Computed values

Formula, Symmetry, Method, Cohesive energy [eV/atom]
AlPSSe3, P1, AFQMC, 3.523
CdRbF2Cl, P4mm, AFQMC, 3.332